With r²SCAN, we obtain for F vacancy migration in LiF (rock-salt, 1+ charge state) a migration barrier for the shortest hop (2.82 Å) of 0.84 eV.
Calculations on Pt vacancy in PtP2S6 (C2) with r²SCAN+rVV10 with HSE06 band edges (remark: further charges may be stable) yield a no-phonon line energy for hole trapping by the defect in charge state -2 of 1.26 eV, a relaxation energy E_rel (hole capture, initial charge -2) of 0.09 eV, a PL peak position for radiative hole capture by the -2 charge state of 1.17 eV and a full width at half maximum of the emission band at 300 K for hole capture at charge -2 of 0.16 eV.
With HSE, we obtain for a Ga vacancy adjacent to a substitutional In impurity at the Ga site in wurtzite GaN (remark: In_Ga–v_Ga(+1) can rearrange into a lower defect; In_Ga–v_Ga can rearrange into a lower defect) a charge-state transition level (+/0) referenced to the VBM of 0.68 eV and a charge-state transition level (+/0) under the CBM of 2.52 eV.
Calculations on the orthorhombic Sr3Au4Sn4 (010) surface (Immm) (outermost layer Sr3Au4Sn4, subsurface Sr3Au4Sn4) with r²SCAN yield a scalar surface stress ½ Tr f (positive if tensile) of 0.7 N/m.
With r²SCAN, we obtain for a neutral O vacancy in orthorhombic CaZrO3 (Pnma) (site 8d at 0.2 0.56 0.7, O-rich) an E_f (unrelaxed) of 7.20 eV and a variation of the total magnetic moment of 0.0 μ_B.
With r²SCAN+U, we obtain for a random alloy of YMn0.25Ti0.75O3 (Pnma) an enthalpy of formation of -3.49 eV/atom.
Calculations on an Al vacancy in alpha-Al2O3 (R-3c) with HSE (remark: v_Al(+3) can rearrange into a lower defect; the host may rearrange around v_Al(+3); v_Al(+2) can rearrange into a lower defect; the host may rearrange around v_Al(+2); v_Al can rearrange into a lower defect) yield a charge-state transition level (3+/2+) referenced to the VBM of 0.02 eV and a charge-state transition level (3+/2+) under the CBM of 8.09 eV.
Calculations on a substitutional Te impurity at the P site adjacent to a substitutional S impurity at the P site in 3C-GaP with r²SCAN (remark: the host may rearrange around S_P–Te_P(0)) yield a charge-state transition level (2+/0) referenced to the VBM of 1.37 eV.
Calculations on a substitutional F impurity at the O site adjacent to a substitutional As impurity at the Si site in quartz (SiO2) (P3221) with PBE0 yield a charge-state transition level (2+/0) referenced to the VBM of 2.17 eV and a charge-state transition level (0/2−) referenced to the VBM of 7.36 eV.
With r²SCAN+rVV10, we obtain for monoclinic MnTaS4 (C2/m) an enthalpy of formation of -0.99 eV/atom.
Calculations on a neutral Hf vacancy in Sr6HfO8 (Fm-3m) (Hf-rich) with r²SCAN yield a formation energy of 16.37 eV.
Calculations on interstitial Cl (Cl_i) diffusion in SrTiO3 (tetragonal, 1- charge state) with HSE (remark: this method missed its lab check) yield a three-dimensional diffusion barrier of 1.54 eV.
Calculations on the tetragonal ordered CoGa0.5Al0.5 (001) surface (P4/mmm) (outermost layer half a plane of Co, subsurface GaAl) with r²SCAN yield a scalar surface stress ½ Tr f (positive if tensile) of 1.3 N/m.
Calculations on a S vacancy in monoclinic Cu2HfTe2S (C2/m) (at the allowed chemical potentials that minimize its formation energy) with r²SCAN with HSE06 band edges yield a formation energy at the VBM for charge state +2 of 2.31 eV, a formation energy at the VBM for charge state +1 of 2.49 eV, a formation energy at the VBM for charge state 0 of 2.29 eV and a formation energy at the VBM for charge state -1 of 3.06 eV.
Calculations on the (010) surface of CuGa2O(SeO3)3 (Pmna) (ending in half a plane of O over Se, Ga, 2 O, half a plane of O and O, from the bulk band edges) with r²SCAN yield an ionisation energy of 5.92 eV.
With r²SCAN with HSE06 band edges, we obtain for a H interstitial defect in tetragonal MgGeN2 (I-42d) (at the allowed chemical potentials that minimize its formation energy) a midgap formation energy of 1.31 eV.
Calculations on a substitutional Al impurity at the Zn site in hexagonal CaZnOS (P63mc) (at the allowed chemical potentials that minimize its formation energy) with r²SCAN with HSE06 band edges (remark: further charges may be stable) yield a midgap formation energy of 1.68 eV.
With r²SCAN, we obtain for a (10-1)-oriented surface of oxyvanite (V3O5) (outermost layer O, subsurface V and, on the other side, outermost layer O, subsurface O and V) an average surface energy of 1.28 J m-2 and an average isotropic surface stress (positive = tensile) of -0.6 N/m.
With HSE, we obtain for a substitutional F impurity at the O site in rutile (TiO2) (remark: sensitive to the host's soft mode) a charge-state transition level (+/0) referenced to the VBM of 3.11 eV and a charge-state transition level (+/0) under the CBM of 0.28 eV.
With r²SCAN with HSE06 band edges, we obtain for an Al self-interstitial in monoclinic Al7BN8 (Cm) a free-to-bound emission linewidth at 300 K (electron capture in charge state +3) of 0.78 eV.
Calculations on a substitutional Sb impurity at the Te site in monoclinic CaTe2O5 (P21/c) (site multiplicity 4, Wyckoff letter e, coordinates 0.35 0.14 0.49) with DD-RSH-CAM (remark: further charges may be stable) yield a charge-state transition level (+/−) referenced to the VBM of 2.46 eV and a charge-state transition level (+/−) under the CBM of 3.73 eV.
With r²SCAN, we obtain for a substitutional K impurity at the Sn site adjacent to a substitutional Ga impurity at the Sn site in alpha-SnO a charge-state transition level (0/2−) referenced to the VBM of 0.21 eV.
Calculations on TaSeS (P3m1) with r²SCAN+rVV10 yield a relaxation strain of the exfoliated layer of 0.0 %, a layer-to-layer distance in the crystal of 6.13 Å and a nearest atom-pair distance across the interlayer gap of 3.57 Å.
With HSE, we obtain for a vacancy of Ga next to a vacancy of O in beta-Ga2O3 (C2/m) (remark: a lower state of v_Ga–v_O(+2) may be missing; v_Ga–v_O can rearrange into a lower defect) a metastable charge-state transition level (2+/+) referenced to the VBM of 1.41 eV and a metastable charge-state transition level (2+/+) under the CBM of 2.78 eV.
Calculations on the orthorhombic SrZn2 (110) surface (Imma) (outermost layer half a plane of Sr, subsurface Zn) with r²SCAN yield an average surface energy of 0.87 J m-2 and an average isotropic surface stress (positive = tensile) of 0.3 N/m.
With HSE, we obtain for a substitutional Zn impurity at the In site adjacent to a substitutional Zn impurity at the In site in zinc-blende InP (F-43m) (remark: the host may rearrange around Zn_In–Zn_In(0)) a pairing energy (positive = bound) for Zn_In⁻ + Zn_In⁻ + 2 h⁺ → (Zn_In–Zn_In)⁰ of 0.17 eV.
With r²SCAN+rVV10 with HSE06 band edges, we obtain for a P vacancy in monoclinic Ca6Bi2AsP (P21/c) a N_unpaired (q = +2) of 1 and a N_unpaired (q = +1) of 0.00.
With HSE, we obtain for a substitutional I impurity at the Te site in monoclinic Cu2ZrTe3 (C2/m) (Wyckoff 4i, at 0.42 0 0.64 in direct coordinates) a charge-state transition level (+/0) referenced to the VBM of 0.24 eV and a charge-state transition level (+/0) under the CBM of 0.06 eV.
With r²SCAN+rVV10, we obtain for the (001) surface of Ga2Se5 (C2/m) (ending in half a plane of Se over Se and GaSe) a scalar surface stress ½ Tr f (positive if tensile) of 0.0 N/m.
Calculations on the monoclinic Na2CoGeO4 (011) surface (Pc) (outermost layer half a plane of Na, subsurface O, from the bulk band edges) with r²SCAN+U yield an ionisation energy of 5.42 eV.
With HSE, we obtain for a substitutional Si impurity at the Ga site in tetragonal Cu2GaAlSe4 (I-42m) a charge-state transition level (+/0) referenced to the VBM of 1.35 eV and a charge-state transition level (+/0) under the CBM of 0.02 eV.
With RPA+ on HSE06's orbitals, we obtain for F migration by the vacancy mechanism in BaF2 (fluorite-type, charge +1) a migration barrier for the shortest hop (3.10 Å) of 0.39 eV.